First-principles data

Calculations on a Pb-on-Ge substitution in IrPdGe [#129] (1/8 substitution) with TPSS yield an average DOS within approximately ±0.4 eV of the Fermi level of 0.663 states/eV per atom.
With PBEsol, we obtain for the (0001) surface of GaInO3 [#148] (film thickness 9.4 Å) a calculated minimum direct band gap of 1.911 eV. In experiments on bulk GaInO3 (β-Ga2O3 type, C2/m), the band gap is 3.3 eV (approximate).